Computed values

Task: estimate the r2SCAN-D4//ωB97X-D3(BJ) result for TiFI₃ + HI → TiI₄ + HF (gas-phase protonolysis) (remark: the same calculation in ωB97M-V missed its lab check on transition metals' reaction enthalpies).
Answer: ΔH_rxn at 298 K 37.4 kJ/mol

Q: What does PW6B95-D3(BJ)//ωB97X-D3(BJ) give for the gas-phase abstraction reaction between Rh(EtCp)(CO)2 and CH₃ yielding Rh(cyclo[C(CHCH₃)CHCHCHCH])(CO)₂ plus CH₄ (remark: the same calculation in ωB97M-V missed its lab check on transition metals' reaction enthalpies)?
A: The ΔH_rxn at 298 K is -82.5 kJ/mol.

Q: What does r2SCAN-D4//ωB97X-D3(BJ) give for the gas-phase ligand exchange AlH2(C2H5) + SiH4 → AlH3 + SiH3CH2CH3 (remark: not checked against measurements)?
A: The ΔH_rxn at 298 K is -1.6 kJ/mol.

Task: estimate the ωB97M-V//ωB97X-D3(BJ) result for the gas-phase ligand exchange PtH(MeCp)(CH3)2 + BH3 → PtH2(MeCp)(CH3) + BH2CH3 (remark: not checked against measurements).
Answer: ΔH_rxn at 298 K -78.9 kJ/mol, molar Gibbs energy change on reaction at 100 °C and a pressure of 1 bar -85.6 kJ/mol, molar Gibbs energy change on reaction at 200 °C and a pressure of 1 bar -87.6 kJ/mol, molar Gibbs energy change on reaction at 300 °C and a pressure of 1 bar -89.6 kJ/mol and molar Gibbs energy change on reaction at 400 °C and a pressure of 1 bar -91.7 kJ/mol

Task: estimate the ωB97M-V//ωB97X-D3(BJ) result for the gas-phase protolysis Cu(iPr-amd) + HN(CH3)2 → Cu(N(CH3)2) + HiPr-amd (HiPr-amd: N,N'-diisopropylacetamidine, iPr-amd: N,N'-diisopropylacetamidinate) (remark: this method missed its lab check on transition metals' reaction enthalpies).
Answer: ΔH_rxn at 298 K 80.2 kJ/mol, molar Gibbs energy change on reaction at 100 °C and a pressure of 1 bar 73.9 kJ/mol, molar Gibbs energy change on reaction at 200 °C and a pressure of 1 bar 71.7 kJ/mol, molar Gibbs energy change on reaction at 300 °C and a pressure of 1 bar 69.5 kJ/mol and molar Gibbs energy change on reaction at 400 °C and a pressure of 1 bar 67.1 kJ/mol

Task: estimate the PBE0-D3(BJ)//ωB97X-D3(BJ) result for the gas-phase protolysis Ir(acac)(CO)2 + PH3 → Ir(PH2)(CO)2 + Hacac (Hacac: acetylacetone (enol), acac: acetylacetonate) (remark: the same calculation in ωB97M-V missed its lab check on transition metals' reaction enthalpies).
Answer: ΔH_rxn at 298 K 127.5 kJ/mol

Task: estimate the PW6B95-D3(BJ)//ωB97X-D3(BJ) result for the reaction of TaBr₅ with Si₂Cl₆ to form Ta(SiCl₃)Br₄ and SiBrCl₃ in the gas phase (remark: not checked against measurements; an atom bridges the metal and another atom in the product).
Answer: ΔH_rxn at 298 K 23.7 kJ/mol

Q: What does PBE0-D3(BJ)//ωB97X-D3(BJ) give for SiH(CH₃)(OCH₃)₂ + CH₃OH → SiH(OCH₃)₃ + CH₄ (gas-phase protonolysis)?
A: The ΔH_rxn at 298 K is -107.6 kJ/mol.

Task: estimate the PBE0-D3(BJ)//ωB97X-D3(BJ) result for the gas-phase abstraction MoH2(EtCp)2 + NH2 → MoH(EtCp)2 + NH3 (remark: the same calculation in ωB97M-V missed its lab check on transition metals' reaction enthalpies).
Answer: ΔH_rxn at 298 K -164.1 kJ/mol

Q: What does PW6B95-D3(BJ)//ωB97X-D3(BJ) give for the gas-phase ligand exchange TaH(CH3)3Cl + BH3 → TaH2(CH3)3 + BH2Cl (remark: not checked against measurements)?
A: The ΔH_rxn at 298 K is 78.7 kJ/mol.

Q: What does ωB97M-V//ωB97X-D3(BJ) give for the gas-phase reaction (MeCp)Rh(1,3-chd) + PH₃ → Rh(PH₂)(1,3-chd) + MeCpH (MeCpH: 1-methylcyclopentadiene, chd: 1,3-cyclohexadiene) (remark: this method missed its lab check on transition metals' reaction enthalpies)?
A: The ΔH_rxn at 298 K is 177.6 kJ/mol, the molar Gibbs energy change on reaction at 100 °C and a pressure of 1 bar is 158.6 kJ/mol, the molar Gibbs energy change on reaction at 200 °C and a pressure of 1 bar is 153.2 kJ/mol, the molar Gibbs energy change on reaction at 300 °C and a pressure of 1 bar is 147.7 kJ/mol and the molar Gibbs energy change on reaction at 400 °C and a pressure of 1 bar is 142.2 kJ/mol.

Task: estimate the ωB97M-V//ωB97X-D3(BJ) result for gas-phase CuI + (CH₃)₂NNH₂ ⟶ Cu(CH₃N(CH₃)NH) + HI (remark: this method missed its lab check on transition metals' reaction enthalpies).
Answer: ΔH_rxn at 298 K 164.3 kJ/mol, molar Gibbs energy change on reaction at 100 °C and a pressure of 1 bar 167.9 kJ/mol, molar Gibbs energy change on reaction at 200 °C and a pressure of 1 bar 168.9 kJ/mol, molar Gibbs energy change on reaction at 300 °C and a pressure of 1 bar 169.7 kJ/mol and molar Gibbs energy change on reaction at 400 °C and a pressure of 1 bar 170.5 kJ/mol

Task: estimate the PBE0-D3(BJ)//ωB97X-D3(BJ) result for the gas-phase protolysis Ta(NH2)2I3 + NH3 → Ta(NH2)3I2 + HI (remark: the same calculation in ωB97M-V missed its lab check on transition metals' reaction enthalpies).
Answer: ΔH_rxn at 298 K 44.6 kJ/mol

Task: estimate the r2SCAN-D4//ωB97X-D3(BJ) result for the ligand-exchange pathway from WHF₅ + BH₃ to WH₂F₄ + BH₂F in the gas phase (remark: not checked against measurements).
Answer: ΔH_rxn at 298 K -46.2 kJ/mol

Task: estimate the ωB97M-V//ωB97X-D3(BJ) result for the protolysis reaction Rh(CH₂CHCH₂)(CO)₂(g) + CH₃C(O)OH(g) → Rh(CH₃C(O)O)(CO)₂(g) + CH₃CHCH₂(g) (remark: this method missed its lab check on transition metals' reaction enthalpies).
Answer: ΔH_rxn at 298 K -11.3 kJ/mol, molar Gibbs energy change on reaction at 100 °C and a pressure of 1 bar -11.4 kJ/mol, molar Gibbs energy change on reaction at 200 °C and a pressure of 1 bar -11.2 kJ/mol, molar Gibbs energy change on reaction at 300 °C and a pressure of 1 bar -10.9 kJ/mol and molar Gibbs energy change on reaction at 400 °C and a pressure of 1 bar -10.6 kJ/mol

Task: estimate the ωB97M-V//ωB97X-D3(BJ) result for the gas-phase oxidative addition Ru(chd)(CO)2 + PH3 → RuH(PH2)(chd)(CO)2 (chd: 1,3-cyclohexadiene) (remark: this method missed its lab check on transition metals' reaction enthalpies; a species has a lower, rearranged form; the path may end in a higher isomer of the product).
Answer: ΔH_rxn at 298 K -77.6 kJ/mol, molar Gibbs energy change on reaction at 100 °C and a pressure of 1 bar -16.3 kJ/mol, molar Gibbs energy change on reaction at 200 °C and a pressure of 1 bar 0.0 kJ/mol, molar Gibbs energy change on reaction at 300 °C and a pressure of 1 bar 16.1 kJ/mol and molar Gibbs energy change on reaction at 400 °C and a pressure of 1 bar 32.0 kJ/mol

Task: estimate the ωB97M-V//ωB97X-D3(BJ) result for the gas-phase silylation Mo(CH2CHCH2)Cp(CO)2 + SiH2Cl2 → Mo(SiHCl2)Cp(CO)2 + CH3CHCH2 (remark: not checked against measurements; an atom bridges the metal and another atom in the product).
Answer: ΔH_rxn at 298 K -0.1 kJ/mol, molar Gibbs energy change on reaction at 100 °C and a pressure of 1 bar -9.2 kJ/mol, molar Gibbs energy change on reaction at 200 °C and a pressure of 1 bar -10.9 kJ/mol, molar Gibbs energy change on reaction at 300 °C and a pressure of 1 bar -12.6 kJ/mol and molar Gibbs energy change on reaction at 400 °C and a pressure of 1 bar -14.0 kJ/mol

Task: estimate the PW6B95-D3(BJ)//ωB97X-D3(BJ) result for the gas-phase reaction Ru(dmbd)(CO)2 + Si(OH)(NH2)3 → RuH(OSi(NH2)3)(dmbd)(CO)2 (second reactant: a molecular model of a silanol on nitride; surface modeled: silicon nitride; dmbd: 2,3-dimethylbutadiene) (remark: not checked against measurements; the new group bends back onto the metal, which a surface may not allow).
Answer: ΔH_rxn at 298 K -59.2 kJ/mol

Q: What does r2SCAN-D4//ωB97X-D3(BJ) give for the gas-phase ligand exchange Sn(CH3)2Cl2 + Al(CH3)3 → Sn(CH3)3Cl + Al(CH3)2Cl (remark: not checked against measurements)?
A: The ΔH_rxn at 298 K is -59.8 kJ/mol.

Task: estimate the ωB97M-V//ωB97X-D3(BJ) result for the bimolecular oxidative-addition reaction between Ru(CO)₃(g) and GeH₄(g) producing RuH(GeH₃)(CO)₃(g) (remark: this method missed its lab check on transition metals' reaction enthalpies).
Answer: ΔH_rxn at 298 K -171.9 kJ/mol, molar Gibbs energy change on reaction at 100 °C and a pressure of 1 bar -116.7 kJ/mol, molar Gibbs energy change on reaction at 200 °C and a pressure of 1 bar -101.4 kJ/mol, molar Gibbs energy change on reaction at 300 °C and a pressure of 1 bar -86.2 kJ/mol and molar Gibbs energy change on reaction at 400 °C and a pressure of 1 bar -71.2 kJ/mol

Q: What does PW6B95-D3(BJ)//ωB97X-D3(BJ) give for the gas-phase oxidative addition Rh(hfac)(CO)2 + SiH2Cl2 → Rh(SiH2Cl)(hfac)Cl(CO)2 (hfac: hexafluoroacetylacetonate) (remark: the same calculation in ωB97M-V missed its lab check on transition metals' reaction enthalpies; a species has a lower, rearranged form)?
A: The ΔH_rxn at 298 K is 53.1 kJ/mol.

Task: estimate the ωB97M-V//ωB97X-D3(BJ) result for the gas-phase protolysis Ru(CH2CHCH2)2(cod) + N2H4 → Ru(CH2CHCH2)(NH2NH)(cod) + CH3CHCH2 (cod: 1,5-cyclooctadiene) (remark: this method missed its lab check on transition metals' reaction enthalpies).
Answer: ΔH_rxn at 298 K 17.4 kJ/mol, molar Gibbs energy change on reaction at 100 °C and a pressure of 1 bar 8.2 kJ/mol, molar Gibbs energy change on reaction at 200 °C and a pressure of 1 bar 5.9 kJ/mol, molar Gibbs energy change on reaction at 300 °C and a pressure of 1 bar 3.7 kJ/mol and molar Gibbs energy change on reaction at 400 °C and a pressure of 1 bar 1.5 kJ/mol

Task: estimate the r2SCAN-D4//ωB97X-D3(BJ) result for the gas-phase addition Mo((CH3)3CN)2Cl2 + Si2H6 → Mo(SiH3NC(CH3)3)((CH3)3CN)(SiH3)Cl2 (remark: not checked against measurements).
Answer: ΔH_rxn at 298 K -35.9 kJ/mol

Task: estimate the r2SCAN-D4//ωB97X-D3(BJ) result for the reaction of MoO₂F₂ with Si₂Cl₆ to form MoO₂(SiCl₃)F and SiCl₃F in the gas phase (remark: not checked against measurements; a species has a lower, rearranged form).
Answer: ΔH_rxn at 298 K -13.7 kJ/mol

Task: estimate the PBE0-D3(BJ)//ωB97X-D3(BJ) result for the ligand-exchange pathway from TaH(CH₃)₃Cl + SiH₄ to TaH₂(CH₃)₃ + SiH₃Cl in the gas phase (remark: not checked against measurements).
Answer: ΔH_rxn at 298 K 92.3 kJ/mol

Q: What does PW6B95-D3(BJ)//ωB97X-D3(BJ) give for the ligand-exchange pathway from WOF₄ + SiCl(CH₃)₃ to WOClF₃ + SiF(CH₃)₃ in the gas phase (remark: not checked against measurements)?
A: The ΔH_rxn at 298 K is -17.6 kJ/mol.

Task: estimate the PW6B95-D3(BJ)//ωB97X-D3(BJ) result for the gas-phase protolysis SiCl2(CH3)(N(CH3)2) + HCl → SiCl3N(CH3)2 + CH4.
Answer: ΔH_rxn at 298 K -86.1 kJ/mol

Q: What does PBE0-D3(BJ)//ωB97X-D3(BJ) give for the gas-phase insertion Mo((CH3)3CN)2Cl2 + SiH2 → Mo((CH3)3CN)2(SiH2Cl)Cl (remark: the same calculation in ωB97M-V missed its lab check on transition metals' reaction enthalpies)?
A: The ΔH_rxn at 298 K is -243.0 kJ/mol.

Q: What does PBE0-D3(BJ)//ωB97X-D3(BJ) give for the gas-phase abstraction Pt(MeCp)(CH3)3 + O → Pt(MeCp)(CH2)(CH3)2 + OH (remark: the same calculation in ωB97M-V missed its lab check on transition metals' reaction enthalpies)?
A: The ΔH_rxn at 298 K is -20.7 kJ/mol.

Q: What does r2SCAN-D4//ωB97X-D3(BJ) give for the gas-phase ligand exchange ScCp2Cl + GeH4 → ScHCp2 + GeH3Cl (remark: not checked against measurements)?
A: The ΔH_rxn at 298 K is 156.5 kJ/mol.

Task: estimate the r2SCAN-D4//ωB97X-D3(BJ) result for the gas-phase protolysis SiHClF2 + HF → SiHF3 + HCl.
Answer: ΔH_rxn at 298 K -57.8 kJ/mol

Task: estimate the r2SCAN-D4//ωB97X-D3(BJ) result for the gas-phase protolysis TaF4I + HI → TaF3I2 + HF (remark: the same calculation in ωB97M-V missed its lab check on transition metals' reaction enthalpies).
Answer: ΔH_rxn at 298 K 51.1 kJ/mol